Simulation summary

r2SCAN meta-GGA run on Na4Yb2GeP4 (space group #9) finished: saturation magnetisation μ_0M_s = 0.006 T, spin polarisation at the Fermi level = -79 %
r2SCAN meta-GGA run on Cu2Fe3PdO8 (space group R-3m) finished: ⟨μ_spin(Fe)⟩ including induced moments = 4.65 μB